{"formula": "monoclinic SrAlSb2 (strontium aluminum antimonide)", "sg": "C2/c, no. 15", "xc": "r2SCAN+rVV10", "number of 3p electrons per aluminum atom in filled states": 2.0, "number of 5s electrons per antimony atom in filled states": 1.6, "occupied Sb 5s band centre relative to the VBM [eV]": -8.87, "number of 5p electrons per antimony atom in filled states": 4.0, "occupied Sb 5p band centre relative to the VBM [eV]": -2.05}
{"formula": "monoclinic Ba3Ag2Ge4 (barium silver germanide)", "sg": "C2/m, no. 12", "xc": "r²SCAN", "number of 5p electrons per barium atom in filled states": 6.0, "Ba 5p-band center vs. EF (occupied states) [eV]": -13.70, "number of 4d electrons per silver atom in filled states": 9.8, "Ag 4d-band center vs. EF (occupied states) [eV]": -4.99, "number of 4s electrons per germanium atom in filled states": 1.6, "Ge 4s-band center vs. EF (occupied states) [eV]": -8.22}
{"formula": "trigonal CsMgInCl6 (cesium magnesium indium chloride)", "sg": "P312, no. 149", "xc": "r2SCAN+rVV10", "number of 5p electrons per cesium atom in filled states": 6.0, "occupied Cs 5p band centre relative to the VBM [eV]": -5.65, "number of 5s electrons per indium atom in filled states": 0.8, "occupied In 5s band centre relative to the VBM [eV]": -5.70, "number of 5p electrons per indium atom in filled states": 1.4, "number of 3p electrons per chlorine atom in filled states": 5.6}
{"formula": "LiBiMo2O8", "sg": "I-4", "xc": "r²SCAN", "number of 6s electrons per bismuth atom in filled states": 1.8, "occupied Bi 6s band centre relative to the VBM [eV]": -7.96, "number of 6p electrons per bismuth atom in filled states": 1.1, "occupied Bi 6p band centre relative to the VBM [eV]": -4.46, "number of 4d electrons per molybdenum atom in filled states": 3.4, "occupied Mo 4d band centre relative to the VBM [eV]": -4.42}
{"formula": "Hf3Pd4Bi4", "sg": "I-42m", "xc": "r²SCAN", "number of 6p electrons per bismuth atom in filled states": 3.6, "occupied Bi 6p band centre relative to the VBM [eV]": -2.92}
{"formula": "monoclinic K3Ac2BiO6 (potassium actinium bismuth oxide)", "sg": "C2/m, no. 12", "xc": "r²SCAN", "number of 3p electrons per potassium atom in filled states": 5.9, "occupied K 3p band centre relative to the VBM [eV]": -12.92, "number of 6s electrons per bismuth atom in filled states": 1.8, "occupied Bi 6s band centre relative to the VBM [eV]": -8.11, "number of 6p electrons per bismuth atom in filled states": 1.4, "occupied Bi 6p band centre relative to the VBM [eV]": -3.02}
{"formula": "rhombohedral Au2SbTe", "sg": "R-3m, no. 166", "xc": "r²SCAN", "number of 5s electrons per tellurium atom in filled states": 1.9, "Te 5s-band center vs. EF (occupied states) [eV]": -11.62, "number of 5p electrons per tellurium atom in filled states": 4.4, "Te 5p-band center vs. EF (occupied states) [eV]": -3.40}
{"formula": "monoclinic CsAgIrF6 (cesium silver iridium fluoride)", "sg": "C2, no. 5", "xc": "r²SCAN", "number of 5p electrons per cesium atom in filled states": 6.0, "occupied Cs 5p band centre relative to the VBM [eV]": -6.83, "number of 4d electrons per silver atom in filled states": 9.9, "occupied Ag 4d band centre relative to the VBM [eV]": -1.29, "number of 5d electrons per iridium atom in filled states": 6.4, "occupied Ir 5d band centre relative to the VBM [eV]": -3.22}